Simulation summary

Q: What does r²SCAN+rVV10//rev-vdW-DF2 give for Rh(CH2CHCH2)(CO)* → Rh(CH2CHCH2)* + CO* on Rh(111) (remark: the same calculation in rev-vdW-DF2 missed its lab check; an earlier saddle may be higher; the slab's lower magnetic state isn't used)?
A: The E_TS − E_IS, with the adsorbed reactant as initial state is 0.20 eV.

Task: estimate the HSE06 result for D1a Ni4W (at the r2SCAN equilibrium geometry).
Answer: G/A (ballistic) across (001) 0.799 ×10¹⁵ S/m², G/A (ballistic) across (100) 0.515 ×10¹⁵ S/m², G/A (ballistic) across (110) 0.517 ×10¹⁵ S/m², G/A (ballistic) across (101) 0.745 ×10¹⁵ S/m² and G/A (ballistic) across (111) 0.715 ×10¹⁵ S/m²

Task: estimate the harmonic transition-state theory on rev-vdW-DF2 result for the elementary step cyclo[CCHCHCHCH]* → cyclo[CCCHCHCH]* + H* on the Co/Si-terminated CoSi(100) surface (remark: this method missed its lab check on barriers).
Answer: 200 °C forward rate constant, log10(k/s⁻¹) 7.0, 300 °C forward rate constant, log10(k/s⁻¹) 8.0, 400 °C forward rate constant, log10(k/s⁻¹) 8.8 and lg(k_rev/s⁻¹) at 300 °C, site-normalised, unit coverages 11.7

Task: estimate the ωB97M-V/SMD//B3LYP-D4 result for the aqueous Sn(OH)2F-OSn(OH)3 + OH⁻ reaction (Sn–O cleavage, SnO2 cluster model) (hydrolysis reaction, 3 additional explicit waters, etchant concentration 1 mol/L) (remark: this method missed its lab check; includes the metal's uptake of water; the metal may hold too few waters; forms with a further bridge, which can be much lower, were left out).
Answer: ΔG_RC relative to isolated reactants (T = 25 °C) -157.3 kJ mol⁻¹, activation free energy ΔG‡ for breaking the Sn-O bond at 25 °C (referenced to infinitely separated reactants) -109.3 kJ mol⁻¹ and G_rel of the product complex (25 °C, reference: infinitely separated reactants) -134.8 kJ mol⁻¹

Q: What does HSE06 on r²SCAN geometries give for an O atom (bonded to 1 In and 3 Ga; 3.91 Å from the defect) at an O vacancy holding two H (charge 0; as two H on metals; the missing O was bonded to 1 In, 2 Ga and 1 Zn; nearest metals Zn at 1.9 Å, Ga at 2.0 Å, In at 2.2 Å, Ga at 3.0 Å and Ga at 3.2 Å) in amorphous indium gallium zinc oxide with an atomic ratio of In:Ga:Zn = 1:2:1 (remark: such values missed their lab check; a learned potential made the glass; includes a lasting rearrangement of the glass)?
A: The ¹⁷O QCC (C_Q) is 4.48 MHz.

Q: What does transition-state theory on r²SCAN-D4//ωB97M-V give for the gas-phase reaction In(NMe2)3 + H2S → In(NMe2)2(SH) + HNMe2 (remark: not checked against measurements; the reactants first form a complex; the barrier from the reactants' complex may be much higher)?
A: The log10 of the pseudo-first-order rate constant in s⁻¹ at 100 Pa of co-reactant and 200 °C is 6.7, the log10 of the pseudo-first-order rate constant in s⁻¹ at 100 Pa of co-reactant and 300 °C is 5.9 and the log10 of the pseudo-first-order rate constant in s⁻¹ at 100 Pa of co-reactant and 400 °C is 5.4.

Task: estimate the HSE06 on r²SCAN geometries result for an O atom (bonded to 3 In; to 4 In without the defect; 2.91 Å from the defect) at interstitial H (charge -1; as H on metal; nearest metals In at 2.0 Å, In at 2.0 Å, In at 2.8 Å, In at 2.9 Å and In at 3.0 Å) in amorphous indium gallium zinc oxide with an atomic ratio of In:Ga:Zn = 3:1:1 (remark: such values missed their lab check; a learned potential made the glass; usually not the lowest form at this charge; includes a lasting rearrangement of the glass).
Answer: ¹⁷O QCC (C_Q) 6.60 MHz

Q: What does r²SCAN-D4/SMD//B3LYP-D4 give for the reaction in water of the HF2⁻ anion with the silicon nitride model compound Si(NHSiH3)(OH)2-NHSiH3 to break the Si–N bond (3 additional explicit H₂O, etchant at 1 mol L⁻¹, alternative pathway (associative) rather than the lowest found) (remark: this method missed its lab check; ωB97M-V's Si-N barriers are far below those from measured etch rates)?
A: The Gibbs free energy barrier at 25 °C (largest rise from the reactants or any preceding minimum) is 45.4 kJ mol⁻¹.

Q: What does r²SCAN+rVV10 give for the etch step (*N)3Si(NH2) + H2O(g) → (*N)2Si(NH2)(OH) + *NH (H2O breaking the Si-N back bond) on NH2/NH-terminated a-Si3N4 (4.3 NH2 nm⁻², 4.3 NH nm⁻²) (initial d(Si-N) = 1.73, 1.73, 1.79, 1.79 Å at the reacting Si, 1.79 Å bond broken, cell area 1.16 nm²) (remark: not checked against measurements; one patch of a glass that a learned potential made; one site of one small amorphous model; the surface is metastable, as it has a lower form)?
A: The reactant adsorption energy (negative if bound) is -0.73 eV and the energy of reaction from isolated reactants to product at the most favorable site sampled is -1.66 eV.

Task: estimate the GGA-PBEsol result for N in an interstitial position (N_i) in zinc-blende GeSi (ordered host, defect in charge state -1) (remark: from a small supercell, whose images affect the defect strongly).
Answer: nearest-neighbor N–Si distance 1.70 angstrom, spring constant for stretching between nitrogen and the closest silicon atom 20.5 eV/Å², N–Si distance to the 2nd nearest Si atom 1.78 angstrom, k_stretch(N–Si) for the 2nd closest Si atom to N 12.7 eV/Å², nearest-neighbor N–Ge distance 1.94 angstrom and spring constant for stretching between nitrogen and the closest germanium atom 11.5 eV/Å²

Q: What does PBEsol ΔSCF on r²SCAN+rVV10 geometries give for a C atom (in C3H9Si; bonded to 3 H and Si, and to Mo of the surface; one of 2 alike) of the adsorbed product of the step SiMe3(NMe2) → SiMe3* + NMe2* on pristine Mo(110) (areal coverage of 0.89 per square nanometer) (remark: not checked against measurements; the product may have lower forms)?
A: The C 1s core-level shift vs. C bound to 3 H and Si in gas-phase DMATMS after adding the work function of the adsorbate-free surface is -0.98 eV.

Task: estimate the r²SCAN result for interstitial Pt (Pt_i) diffusion in NTi2 in P4_2/mnm, tetragonal.
Answer: Pt magnetic moment in the lowest-energy configuration 0.0 μB, relaxation volume Ω_rel of the lowest-energy state 16.7 Å³, shortest Pt-Ti distance in the lowest-energy state 2.33 angstrom and shortest Pt-N distance in the lowest-energy state 2.69 angstrom

Task: estimate the B2GP-PLYP-D3(BJ)//ωB97X-D3(BJ) result for the gas-phase dissociative ionization e⁻ + MoCp2(OMe) → MoCp(OMe) + Cp⁺ + 2 e⁻ (remark: not checked against measurements).
Answer: minimum energy thermochemically required for the reaction at 0 K 11.58 eV

Q: What does RPBE give for P substituting for Al at the coincidence interface of Al3Sc(111) with Ru(0001) (one solute atom per 0.87 nm², matched at 3:13 surface cells, rotated by 16.1°, Ru strained by 2.7% and 2.7%) (remark: not checked against measurements; an idealized interface, with no sites tried inside the Ru)?
A: The solute segregation energy to the energetically preferred site from a substitutional site in bulk Al3Sc (negative if bound) is -0.76 eV.

Task: estimate the r²SCAN result for a Ga atom (neighbours O at 1.92, 1.98, 1.99 and 2.02 Å; H at 1.61 Å; nearest metal Ga at 2.90 Å; 1.61 Å from the defect) at an O vacancy holding one H (charge -1; as H on metal; the missing O was bonded to 3 Ga; nearest metals Ga at 1.9 Å, Ga at 2.0 Å, Ga at 2.6 Å, Ga at 3.2 Å and Ga at 3.4 Å) in amorphous ternary oxide containing indium and gallium in a mole ratio of 1 to 5 (remark: such values missed their lab check; a learned potential made the glass; metals trap two of the electrons, and in HSE06 such forms are almost never as stable as charge +1; the sign means little, as η is near 1).
Answer: nuclear quadrupole coupling constant C_Q of ⁷¹Ga 22.6 MHz and EFG asymmetry parameter η 0.94

Q: What does r²SCAN-D4/SMD//B3LYP-D4 give for the aqueous oxidation of the Si-H bond of Si(SiH3)2(OH)-H (a cluster model of silicon) by peracetic acid (3 further explicit waters, etchant at 1 mol/L, multistep oxidation) (remark: this method missed its lab check)?
A: The ΔG_RC relative to isolated reactants (T = 25 °C) is 15.4 kJ mol⁻¹, the activation free energy from the separated reactants to the first transition state (Si–O bond formation) at 25 °C is 73.7 kJ mol⁻¹, the free energy of intermediate 1 (adduct) at 25 °C with respect to the separated reactants is 56.2 kJ mol⁻¹, the ΔG(separated reactants → TS2) at 25 °C with 2 H transfers in TS2 is 56.1 kJ mol⁻¹, the second-intermediate free energy referenced to the free reactants (adduct, 25 °C) is 33.1 kJ mol⁻¹ and the Gibbs energy of the third transition state relative to the separated reactants (H-O forms, Si-H breaks, O-O breaks and 3 H transfers, 25 °C) is 52.7 kJ/mol.